First-principles data

When K interstitial at the (111) ISF in cubic Si (Fd-3m, no. 227) (charge q = +1, vs. its ground-state bulk site) is calculated with PBEsol on rescaled r²SCAN geometries (VASP) (remark: not checked against measurements), the site energy at 1.6 Å from the fault center with 6 Si neighbors is -1.473 eV. We ran r²SCAN (VASP) on selenium occupying the silicon site at a fault with the (4,1) stacking sequence on the (0001) plane of hexagonal SiC (P63mc, no. 186) (polytype 4H, Zhdanov sequence running towards the Si face, q = 0, referenced to its cubic (k) site in the bulk) (remark: not checked against measurements; a lower structure may be missing) and found that its relative energy of the site with local cubic stacking 0.3 Å from the fault midplane on the cation-face side is 0.073 eV, its relative energy of the site in a cubic-stacked layer 2.2 Å from the fault centre towards the anion-terminated face is 0.104 eV, its site energy ΔE in a hexagonal (h) stacking environment, 2.8 Å from the centre of the planar defect towards the cation-terminated face is 0.153 eV, its relative energy of the site in a cubic-stacked layer 4.7 Å from the fault centre towards the anion-terminated face is -0.007 eV and its site energy ΔE in a hexagonal (h) stacking environment, 10.4 Å from the centre of the planar defect towards the cation-terminated face is 0.279 eV. We ran RPBE on rescaled r²SCAN geometries (VASP) on Li substituting for Al at the (111) coherent twin boundary in cubic Al (Fm-3m, no. 225) (with respect to the same site in the bulk) (remark: not checked against measurements) and found that its relative energy of the site with local hexagonal stacking at a distance of 0.0 Å from the middle of the fault is 0.041 eV and its E_seg (cubic stacking, 2.3 Å from the fault midplane) is -0.024 eV. When Ru-site Cu at the (111) ISF in cubic Ru (Fm-3m, no. 225) (with respect to the same site in the bulk) is calculated with RPBE on rescaled r²SCAN geometries (VASP) (remark: not checked against measurements), the relative energy of the site with local hexagonal stacking at a distance of 1.1 Å from the middle of the fault is 0.303 eV, the E_seg (cubic stacking, 3.2 Å from the fault midplane) is 0.055 eV and the E_seg (cubic stacking, 5.4 Å from the fault midplane) is -0.063 eV. We ran HSE06 on r²SCAN geometries (VASP) on Sb-site S at the (111) ISF in cubic InSb (F-43m, no. 216) (charge state +1, relative to its bulk site on the lower-energy side of the polar fault) (remark: not checked against measurements; the reference site may not be converged; uncertain by about 0.005 eV from the potential step across the fault) and found that its site energy at 0.5 Å from the fault center toward the anion face (hexagonal stacking) is -0.018 eV and its site energy ΔE in a hexagonal (h) stacking environment, 3.3 Å from the centre of the planar defect towards the cation-terminated face is -0.008 eV. When carbon on a gallium site at an antiphase domain boundary lying on (110) in cubic GaSb (F-43m, no. 216) (+1 charge state, referenced to the corresponding site in the bulk) is calculated with r²SCAN (VASP) (remark: not checked against measurements; the reference site may not be converged), the segregation energy at a site with 1 gallium and 3 antimony neighbours, 1.0 Å from the fault centre is -0.575 eV, the site energy at 3.3 Å from the fault center with 4 Sb neighbors is -0.026 eV and the site energy at 5.4 Å from the fault center with 4 Sb neighbors is -0.033 eV. When interstitial Na at the antiphase boundary on (110) in GaAs (F-43m) (after sliding sideways from the ideal structure, charge +1, relative to its lowest site in the bulk) is calculated with r²SCAN (VASP) (remark: not checked against measurements), the site energy at 7.0 Å from the fault center with 4 As neighbors is 0.174 eV and the site energy at 9.0 Å from the fault center with 4 As neighbors is 0.173 eV. We ran HSE06 on r²SCAN geometries (VASP) on P-site Se at the (111) ISF in cubic InP (F-43m, no. 216) (charge state +1, relative to its bulk site on the lower-energy side of the polar fault) (remark: not checked against measurements; uncertain by about 0.005 eV from the potential step across the fault) and found that its site energy at 0.4 Å from the fault center toward the anion face (hexagonal stacking) is 0.011 eV and its site energy ΔE in a hexagonal (h) stacking environment, 3.0 Å from the centre of the planar defect towards the cation-terminated face is -0.007 eV. We ran r²SCAN (VASP) on Al-site Zn at the (111) ISF in cubic AlP (F-43m, no. 216) (charge state -1, relative to its bulk site on the lower-energy side of the polar fault) (remark: not checked against measurements; uncertain by about 0.005 eV from the potential step across the fault) and found that its site energy ΔE in a hexagonal (h) stacking environment, 0.4 Å from the centre of the planar defect towards the cation-terminated face is 0.034 eV, its site energy at 2.8 Å from the fault center toward the anion face (hexagonal stacking) is 0.000 eV, its relative energy of the site with local cubic stacking 3.6 Å from the fault midplane on the cation-face side is 0.066 eV, its relative energy of the site in a cubic-stacked layer 5.9 Å from the fault centre towards the anion-terminated face is -0.001 eV and its relative energy of the site with local cubic stacking 9.9 Å from the fault midplane on the cation-face side is 0.068 eV. When Ga-site C at the (111) ISF in cubic GaP (F-43m, no. 216) (charge state +1, relative to its bulk site on the lower-energy side of the polar fault) is calculated with r²SCAN (VASP) (remark: not checked against measurements; uncertain by about 0.005 eV from the potential step across the fault), the site energy ΔE in a hexagonal (h) stacking environment, 0.4 Å from the centre of the planar defect towards the cation-terminated face is 0.023 eV, the site energy at 2.8 Å from the fault center toward the anion face (hexagonal stacking) is 0.077 eV, the relative energy of the site with local cubic stacking 3.6 Å from the fault midplane on the cation-face side is -0.027 eV, the relative energy of the site in a cubic-stacked layer 5.9 Å from the fault centre towards the anion-terminated face is 0.023 eV and the relative energy of the site with local cubic stacking 9.9 Å from the fault midplane on the cation-face side is 0.004 eV. We ran PBEsol on rescaled r²SCAN geometries (VASP) on N interstitial at the (111) ISF in cubic Ag (Fm-3m, no. 225) (relative to the most stable bulk site) (remark: not checked against measurements) and found that its site energy at 0.0 Å from the fault center with 6 Ag neighbors is -0.216 eV. We ran PBEsol on rescaled r²SCAN geometries (VASP) on Ge-site Bi substitution at the I3 (T2) fault lying in the (0001) plane of hexagonal Ge (P63/mmc, no. 194) (+1 charge state, referenced to the corresponding site in the bulk) (remark: not checked against measurements) and found that its relative energy of the site with local hexagonal stacking at a distance of 1.2 Å from the middle of the fault is -0.004 eV and its E_seg (cubic stacking, 2.1 Å from the fault midplane) is 0.047 eV. We ran DFT-PBEsol on the Mn impurity on the (110) surface of cubic Mo (Im-3m, no. 229) (referenced to substitutional Mn on a mid-terrace Mo site in the topmost layer, unreconstructed stepped (5 4 -1) with 11.5 Å terraces and step edges parallel to [1-11], one Mn every 8.1 Å along the step direction) (remark: not checked against measurements) and found that its site energy E_site of an impurity substituting for a host Mo atom in the step-edge row is -0.18 eV, its substitutional site energy at a surface-layer Mo position at the step bottom is 0.31 eV, its energy of the adatom site at the step, with the extra Mo atom at its bulk chemical potential is 0.08 eV and its E_site (solute adatom on the terrace, μ_Mo = E_bulk per atom) is 0.81 eV. We ran r²SCAN (VASP) on In-site B at the (111) ISF in cubic InAs (F-43m, no. 216) (0 charge state, referenced to the corresponding site in the bulk) (remark: not checked against measurements) and found that its site energy ΔE in a hexagonal (h) stacking environment, 0.4 Å from the centre of the planar defect towards the cation-terminated face is 0.036 eV, its site energy at 3.1 Å from the fault center toward the anion face (hexagonal stacking) is 0.061 eV, its relative energy of the site with local cubic stacking 4.0 Å from the fault midplane on the cation-face side is -0.015 eV and its relative energy of the site with local cubic stacking 11.1 Å from the fault midplane on the cation-face side is 0.002 eV. We ran RPBE on rescaled r²SCAN geometries (VASP) on Au-site Li at the (111) ISF in cubic Au (Fm-3m, no. 225) (with respect to the same site in the bulk) (remark: not checked against measurements) and found that its relative energy of the site with local hexagonal stacking at a distance of 1.2 Å from the middle of the fault is 0.017 eV, its E_seg (cubic stacking, 3.6 Å from the fault midplane) is 0.005 eV and its E_seg (cubic stacking, 6.0 Å from the fault midplane) is 0.001 eV. When the Mn impurity on the (111) surface of cubic Cu (Fm-3m, no. 225) (referenced to manganese replacing a surface-layer copper atom in the middle of the terrace, one solute per 7.6 Å of step, on unreconstructed vicinal (332) with terraces of width 11.7 Å and close-packed B steps exposing triangular microfacets) is calculated with RPBE on rescaled PBEsol geometries (remark: not checked against measurements), the site energy E_site of an impurity substituting for a host Cu atom in the step-edge row is 0.06 eV, the substitutional site energy at a surface-layer Cu position at the step bottom is -0.01 eV, the energy of the adatom site at the step, with the extra Cu atom at its bulk chemical potential is 0.40 eV and the E_site (solute adatom on the terrace, μ_Cu = E_bulk per atom) is 0.91 eV.